Simulation summary

Calculations on YRuGa (P-62m) with PBEsol yield an elastic constant C33 of 151.9 GPa, an elastic constant C44 of 67.29 GPa, a Poisson's ratio (Hill average) of 0.340, a longitudinal speed of sound in a polycrystal of 4.833 km/s, a transverse speed of sound in a polycrystal of 2.378 km/s and an elastic Debye temperature of 303.5 K.
Calculations on Ga2AlP2As (P-3m1) with PBEsol yield an elastic constant C33 of 138.1 GPa, an elastic constant C44 of 43.76 GPa, a Drude plasma energy (mean over directions) of 6.303 eV, a Drude plasma energy (in the basal plane) of 6.250 eV, a Drude plasma energy (along c) of 6.408 eV and a resistivity times mean free path, ρλ (mean over directions) of 10.67 10⁻¹⁶ Ω m².